Calculated properties

## BaP2N4 in P6_322, #182
r2SCAN results
formation enthalpy: -0.98 eV atom⁻¹

## SnSrNa2Te4 in I-42m, #121
r2SCAN+rVV10 results
magnetization M: 0.00 Bohr magnetons per atom